{"formula": "TaNb2", "sg": "I4/mmm, No. 139", "xc": "HISS+SOC", "theoretical VBM–CBM gap [eV]": 0.0}
{"formula": "Cs2K3NaI6", "sg": "Cm, No. 8", "xc": "SOGGA", "remark": "doubtful: it includes the strain energy of another functional's geometry", "formation energy from the elements [eV atom⁻¹]": -1.6}
{"formula": "Na3LiH12Si8O24", "sg": "P1", "xc": "HSE06", "theoretical VBM–CBM gap [eV]": 7.0}
{"formula": "Pt5Ag", "sg": "P4/mmm, No. 123", "case": "(110) slab, 9.8 Å slab", "xc": "LDA", "remark": "doubtful: it includes the strain energy of another functional's geometry", "surface energy σ [J/m2]": 2.3}
{"formula": "ordered Zr1.5Ti0.5Ge", "sg": "Fmm2, No. 42", "xc": "PBEsol", "formation energy from the elements [eV atom⁻¹]": -0.7}
{"formula": "Sc4Rh2CoPd", "sg": "R-3m", "case": "neutral B interstitial, 32-atom cell", "xc": "HISS", "remark": "doubtful: a missing or small moment may come from starting with too little spin, or none", "density of states within about 0.4 eV of the Fermi energy [states/eV per atom]": 0.425}
{"formula": "ordered SnS1.5Se0.5", "sg": "P3m1, No. 156", "case": "Al substitutional on Sn (AlSn) (next to 6 S), 1-in-8 replacement", "xc": "r2SCAN+rVV10", "remark": "doubtful: it includes the strain energy of another functional's geometry", "energy of substitution [eV]": -0.4}
{"formula": "Mg3PdGa2Al3", "sg": "P-62m, No. 189", "case": "(10-10) slab, 5.9 Å slab", "xc": "r2SCAN", "density of states within about 0.2 eV of the Fermi energy [states/eV per atom]": 0.413}